- cubic MoNbW2 (space group F-43m, No. 216): DFT (r2SCAN) D(E) averaged from about 0.4 eV below to about 0.4 eV above EF 0.456 states/eV per atom
- monoclinic K2Te5 (space group C2/m, No. 12), Te-site As (As_Te) (4-fold site), 1-in-20 replacement: r2SCAN+D4 theoretical maximum gap around the Fermi energy 0.377 eV, theoretical energy gap between occupied and unoccupied states 0.000 eV
- rhombohedral CdPb4STe4 (11-20) surface (space group R-3m, No. 166), 4.4 Å thick layer: r2SCAN+rVV10 (remark: doubtful: it includes the strain energy of another functional's geometry) specific surface energy 0.3 J m-2
- MnGaAl (space group Amm2), Zn substituting for Al (site 1 of 2), 1 in 12: DFT (r2SCAN) D(E) averaged from about 0.4 eV below to about 0.4 eV above EF 0.453 states/eV per atom, spin polarization around the Fermi energy -22.74 %, total spin magnetic moment of the cell 24.04 Bohr magnetons, largest single-site spin moment (m_max) 2.503 Bohr magnetons
- Ba3AgSb2O9 (space group P-3m1), neutral Ag-on-Sb antisite, 45-atom cell, from the pure elements: DFT (PBEsol) (remark: doubtful: a missing or small moment may come from starting with too little spin, or none) formation energy 4.7 eV
- Fe5GaAl2 (space group I4/mmm), neutral Al-on-Ga antisite, 32-atom cell: hybrid DFT (HSE06) D(E) averaged from about 0.4 eV below to about 0.4 eV above EF 0.327 states/eV per atom, spin polarization around the Fermi energy -28.69 %, total spin magnetic moment of the cell 49.63 Bohr magnetons, largest single-site spin moment (m_max) 2.791 Bohr magnetons
- cubic Cl6Fr2Ni (space group Fm-3m, No. 225), neutral Cl on the Ni site (Cl_Ni), simulation box of 36 atoms: hybrid DFT (HSE06) theoretical maximum gap around the Fermi energy 1.639 eV, theoretical energy gap between occupied and unoccupied states 0.000 eV
- rhombohedral CoPt3 (11-20) surface (space group R-3m, No. 166), 5.4 Å thick layer: hybrid DFT (HSE06) (remark: doubtful: it includes the strain energy of another functional's geometry) specific surface energy 2.2 J m-2
- Ga3PAsSb (space group P3m1), neutral P-on-Ga antisite (next to 3 As and 1 P), 36-atom cell: DFT (PBEsol) (remark: doubtful) total spin magnetic moment of the cell 0.248 Bohr magnetons, largest single-site spin moment (m_max) 0.031 Bohr magnetons
- monoclinic Cu2S3Si (space group Cc, No. 9), Si-site vanadium, 1-in-6 replacement: hybrid DFT (HSE06) (remark: doubtful: it includes the strain energy of another functional's geometry) substitution energy -0.8 eV
- monoclinic C5Mo2Ti3 (space group C2/m, No. 12): hybrid DFT (HSE06) D(E) averaged from about 0.4 eV below to about 0.4 eV above EF 0.281 states/eV per atom
- cubic TiV3 (space group Fm-3m, No. 225), Ti-site Hf (Hf_Ti), 1-in-8 replacement: OFR2 D(E) averaged from about 0.4 eV below to about 0.4 eV above EF 1.789 states/eV per atom